Computed values

monoclinic Ga4Te2SeS [Pm] by PBE+D3(BJ) => average spacing between adjacent layers 8.107 Å
Mo2S3Se [C2/m] by PBE+D3(BJ) => average spacing between adjacent layers 6.128 Å
monoclinic ZrSn2Se6 [C2/m] by PBE+D3(BJ) => average spacing between adjacent layers 6.004 Å
monoclinic WSTe [Cm] by PBE+D3(BJ) => average spacing between adjacent layers 6.735 Å
monoclinic Zr2WTiSe8 [P2/m] by rev-vdW-DF2 => average spacing between adjacent layers 6.124 Å
monoclinic Bi4SeS5 [Pm] by PBE+D3(BJ) => average spacing between adjacent layers 9.213 Å
BiPTa2O4S4 [Cm] by PBE+D3(BJ) => average spacing between adjacent layers 5.101 Å
monoclinic ZrSnS4 [P2/m] by r²SCAN+rVV10 => average spacing between adjacent layers 5.914 Å
monoclinic NbMo2S6 [Cm] by PBE+D3(BJ) => average spacing between adjacent layers 5.820 Å
monoclinic Sn4SSe7 [Pm] by PBE+D3(BJ) => average spacing between adjacent layers 5.993 Å
monoclinic CdSnCl4 [C2/m] by rev-vdW-DF2 => average spacing between adjacent layers 5.694 Å
monoclinic BiSbTe3 [C2/m] by PBE+D3(BJ) => average spacing between adjacent layers 9.979 Å
Hf2TiSe6 [C2/m] by PBE+D3(BJ) => average spacing between adjacent layers 6.003 Å
monoclinic HfTaSe4 [C2/m] by PBE+D3(BJ) => average spacing between adjacent layers 6.096 Å
monoclinic Bi2InSbS6 [Cm] by PBE+D3(BJ) => average spacing between adjacent layers 8.601 Å
monoclinic Pb3SnO4 [Pm] by PBE+D3(BJ) => average spacing between adjacent layers 5.805 Å
monoclinic NbS2Cl2 [C2/m] by PBE+D3(BJ) => average spacing between adjacent layers 6.144 Å
monoclinic TiSnSe4 [P2/m] by PBE+D3(BJ) => average spacing between adjacent layers 5.837 Å
monoclinic BiSbSe2Te [C2/m] by PBE+D3(BJ) => average spacing between adjacent layers 9.606 Å
monoclinic Zn2GeP2Cl2 [C2] by PBE+D3(BJ) => average spacing between adjacent layers 5.290 Å
WMo2S3Se3 [Cm] by PBE+D3(BJ) => average spacing between adjacent layers 6.207 Å
W2MoS6 [Cm] by r²SCAN+D3(BJ) => average spacing between adjacent layers 6.168 Å
monoclinic WMoTe4 [C2/m] by PBE+D3(BJ) => average spacing between adjacent layers 6.850 Å
monoclinic NbW2S5Se [Cm] by PBE+D3(BJ) => average spacing between adjacent layers 5.965 Å